Calculated properties

* tetragonal Fe3 Mn1 Pd4 (I4/mmm): PET-OMat-S (machine-learned potential) softest optical mode frequency at q = 0 (negative if unstable) 63.55 cm⁻¹